First-principles data

| Crystal | Symmetry | Case | Functional | Result |
|---|---|---|---|---|
| epsilon-MoO₃ | - | -0.8% uniaxial strain along [010] | rVV10 | longest Mo–neighbour distance in the first coordination sphere 1.951 angstrom; ⟨ε_⊥⟩ 0.418 % |
| WMoO₆ | P2₁/m | -1% uniaxial strain along [001] | rev-vdW-DF2 | longest Mo–neighbour distance in the first coordination sphere 2.103 angstrom; ⟨ε_⊥⟩ 0.075 % |
| MoFeB₂ | Pmc2₁ | - | DFT-PBEsol | longest Mo–neighbour distance in the first coordination sphere 2.329 angstrom |
| WMo3Se8 | Pmm2 | -2.4% biaxial strain in the (010) plane | rev-vdW-DF2 | longest Mo–neighbour distance in the first coordination sphere 2.527 angstrom; out-of-plane strain normal to (010) 1.130 % |